First-principles data

With optB88-vdW//rev-vdW-DF2, we obtain for WHOF3 adsorbed on W(110) (remark: the same calculation in rev-vdW-DF2 missed its lab check; some starts fell apart, so it may be short-lived) an E_form using solid W and HF, H₂O and H₂ gases as references of -4.65 eV.
Calculations on the aqueous cleavage of the Si-O bond of Si(OH)3-OH by acetic acid (microsolvated by 3 extra waters, 1 mol/L etchant, associative route) with ωB97M-V/C-PCM//B3LYP-D4 (remark: this method missed its lab check) yield a ΔG(separated reactants → reactant complex) at 25 °C of 15.6 kJ mol⁻¹, a ΔG_TS1 referenced to the separate reactants (Si–O bond making and H transfer, T = 25 °C) of 68.1 kJ mol⁻¹, a Gibbs free energy of the first intermediate (adduct) relative to the separated reactants at 25 °C of 52.8 kJ mol⁻¹, a G_rel of intermediate 2 (adduct, 25 °C, reference: reactants at infinite separation) of 52.5 kJ mol⁻¹, a relative free energy of TS2 at 25 °C (Si-O cleavage, separated reactants taken as zero) of 63.6 kJ mol⁻¹ and a G_rel of the product complex (25 °C, reference: infinitely separated reactants) of 28.2 kJ mol⁻¹.